{"formula": "non-crystalline Hf2Si2O5N2", "case": "reaction Si-O + HBr → Si-Br + H-O of one molecule with one Si-O bond, one representative bond, r = 1.59 Å, attacked atom Si (neighbors O ×4), leaving atom O (neighbors Si ×1, Hf ×1, bond angle 129°)", "xc": "r2SCAN+rVV10", "remark": "a learned potential made the glass; other bonds change too; the molecule splits at another bond first; the attacked bond doesn't fully break", "zero-point correction to the reaction energy (from the free gas and the empty glass) [eV]": 0.17}
{"formula": "beryllium telluride(100) surface", "sg": "F-43m", "case": "outermost Te on the Be-ended face, 19.8 Å slab, 1×1 cell, relaxed, cleaved between atomic planes 1.42 Å apart, other face Te-ended", "xc": "r²SCAN", "remark": "the clean faces are a reconstruction, which may need heat to form; may depend on the slab's thickness", "outward displacement from the bulk site [Å]": 0.22, "lateral displacement from the bulk site [Å]": 0.09, "Bader charge [e]": -1.73, "shortest Te-Be distance [Å]": 2.432}
{"formula": "ZnInGaO4", "sg": "R3m", "case": "V on In's site, ordered model, charge +1, 1 unpaired electron, no free-carrier scattering, 1e20 defects/cm³", "xc": "r2SCAN + T-matrix and Boltzmann transport", "remark": "this method missed its lab check on dopants that give free carriers; the defect's scattering is probably a little low; leaves out scattering by the defect's spin or reorientation; the change in the bonds probably reaches beyond the atoms calculated; the real, disordered material conducts heat much less well", "mean phonon-defect scattering rate from the force-constant change alone (0.5 THz) [ns⁻¹]": 0.019, "mean phonon-defect scattering rate from the force-constant change alone (1 THz) [ns⁻¹]": 0.30, "mean phonon-defect scattering rate from the force-constant change alone (1.5 THz) [ns⁻¹]": 1.9, "mean phonon-defect scattering rate from the force-constant change alone (2 THz) [ns⁻¹]": 13, "mean phonon-defect scattering rate from the force-constant change alone (3 THz) [ns⁻¹]": 44, "mean phonon-defect scattering rate from the force-constant change alone (4 THz) [ns⁻¹]": 58}
{"formula": "(101) surface of α-cristobalite SiO2 with a single-silanol density of 4.9 nm⁻²", "case": "Si atom (in C3H9ClSbSeSi; bonded to 3 C and Se) of the adsorbed product of the step O-SbCl2* + Se(SiMe3)2 → O-SbCl(Se(SiMe3))* + SiMe3Cl (earlier: SbCl3 binds at O-H and loses Cl as HCl), surface concentration Γ = 0.61 nm⁻²", "xc": "r2SCAN ΔSCF on r2SCAN+rVV10 geometries", "remark": "its lab check passed, but had no case like this; the product may have lower forms", "initial-state part of the Si 2p3/2 shift (relative to the substrate's own line) [eV]": -1.91}
{"formula": "H-covered InN(0001)", "case": "reaction In(CH3)3(g) + H* → In(CH3)2* + CH4(g) (exchange with a surface group; the molecule's C atom bonds to the surface group's H atom, and the rest of the molecule stays on the surface) at a surface In atom, H on three top atoms in four, 1.30 nm² cell", "xc": "HSE06-D3(BJ)//r2SCAN+rVV10", "remark": "not checked against measurements; a carrier lies partly on the slab's underside; other bonds change too", "activation barrier (from the start of the path) [eV]": 1.67, "transition-state energy (relative to the separated reactants) [eV]": -0.02}
{"formula": "cubic indium oxide", "case": "vacancy–Mg complex (VIn–MgIn), most stable geometry for each charge state", "xc": "r²SCAN", "remark": "the supercell may bias an open shell's anisotropy; not checked against measurements", "lowest principal value of the elastic dipole (positive if it expands the crystal) (charge 0) [eV]": -3.8, "middle principal value of the elastic dipole (positive if it expands the crystal) (charge 0) [eV]": -2.4, "highest principal value of the elastic dipole (positive if it expands the crystal) (charge 0) [eV]": 3.0}
{"formula": "thermal ALD of Ru on Ru(0001) from Ru(CH2CHCHCH2)(PhEt), then O2, then CH3OH", "case": "doses: 10 Pa for 2 s then 100 Pa for 10 s then 100 Pa for 10 s, with 5 s purges, PhEt: ethylbenzene", "xc": "a mean-field microkinetic model on RPBE//rev-vdW-DF2 (worse than guessing on published processes)", "remark": "this model missed its lab check; the precursor already loosens a ligand as it lands; the model has no sink for the precursor's carbon, so any that stays limits growth; no growth of Ru, with solid RuO2 favoured; that may be false, as this functional puts deposition too far uphill; the lack of growth may be false, as a ligand can't leave in the model", "net Ru growth per cycle (200 °C) [atoms/nm²]": 0.00}
{"formula": "Si diffusion along the Σ19 (116)[1-10] symmetric tilt grain boundary in bcc W", "xc": "RPBE", "remark": "the same calculation in r2SCAN missed its lab check; may depend on the cell's width", "migration barrier of the Si interstitial or interstitialcy (along [33-1]) [eV]": 4.33}
{"formula": "clean rutile SnO2(110) slab", "case": "ordered monolayer of the phosphonic acid C6H7O3P (R-PO(OH)2 → RPO3H* + H*, R = phenyl, H* on a surface anion), 3.11 molecules/nm², 2 per cell", "xc": "rev-vdW-DF2", "remark": "this kind of calculation missed its lab check; sensitive to the slab's thickness; such changes were mostly too negative; a proton has passed between the heads, so the equation gives their average form", "change in work function on coating (the step in the vacuum level, with no band bending) [eV]": -1.78}
{"formula": "hafnium silicate", "sg": "I41/amd", "case": "Cu dopant on a Hf site (CuHf), charge 0, spin 3/2, about Cs symmetry, nucleus: O with 1 Si at 1.67 Å and 1 Hf at 2.15 Å, 2.88 Å from the atom with the most spin", "xc": "HSE", "remark": "a lower, rearranged state exists; the ground state is unsure", "principal ¹⁷O hyperfine value (smallest in size) [MHz]": 22.1, "principal ¹⁷O hyperfine value (middle in size) [MHz]": 22.4, "principal ¹⁷O hyperfine value (largest in size) [MHz]": -95.3, "core-polarization part of the isotropic ¹⁷O hyperfine coupling [MHz]": 32.7}
{"formula": "single adsorbed iridium atom on (111)-oriented gold strained 3% in biaxial tension", "xc": "RPBE", "remark": "the same calculation in r2SCAN+rVV10 missed its lab check on metal adatoms; the adatom is metastable, as it's lower once it enters or rearranges the surface; functionals disagree on its spin", "adsorption energy from the free atom (negative if bound) [eV]": -3.381}
{"formula": "reaction Si2H6* → 2 SiH3* on Si-terminated TaSi2(10-12) precovered with 9.2 Cl per nm²", "case": "slab cell with a surface area of 1.53 nm²", "xc": "harmonic transition-state theory on optB88-vdW//rev-vdW-DF2", "remark": "the same calculation in rev-vdW-DF2 missed its lab check on clean surfaces' barriers; the surface itself rearranges; the layer rearranges into a higher form than its reference, and a lower one may exist; the layer has a lower arrangement that the search missed; counts from the reactant's rearranged layer; the top may be too high, as its layer is in a higher form than the reactant's; may include a further rebuilding of the surface; the layer is metastable; only an estimate, as no saddle converged", "log10 of the backward rate constant in s⁻¹ (300 °C, per site at unit coverages)": 1.8}